First-principles data

r2SCAN+rVV10 run on otherwise H-covered Ge(001)-2×1, band of the antisymmetric deformation of GeH3 bonded to Ge (4 modes per cell) at the reacting site after the step Ge2H6(g) → GeH3* + GeH3* (at the two atoms of one dimer (bare Ge and bare Ge)), 2.6 nm² cell (remark: the product may have lower forms) finished: harmonic wavenumber of the band's lowest mode = 875 cm-1, harmonic wavenumber of the band's highest mode = 880 cm-1
transition-state theory on r2SCAN+rVV10 run on α-cristobalite SiO2(101) at 4.9 NH2/nm², etch step (*O)2SiF2 + HCl(g) → (*O)SiClF2 + *OH (HCl breaking the Si-O back bond; once the site has reacted with 1 HF), simulation cell of 1.63 nm² (remark: this method missed its lab check on barriers; the surface is metastable, as it has a lower form) finished: log10 of the rate of crossing the barrier in s⁻¹ (from the gas at 1 Torr, per free site, 250 °C) = -7.2, log10 of the rate of crossing the barrier in s⁻¹ (from the gas at 1 Torr, per free site, 600 °C) = -3.5